Simulation summary

wolframite InNbO$_{4}$ was studied in hybrid DFT (HSE06), where its computed minimum vertical gap between the valence and conduction bands equals 4.94 eV.
Within hybrid DFT (HSE06), Nd$_{8}$Ti$_{8}$O$_{19}$Se$_{9}$ [P4/mmm] (remark: 4f levels left out) is found to have a computed minimum vertical gap between the valence and conduction bands of 1.28 eV.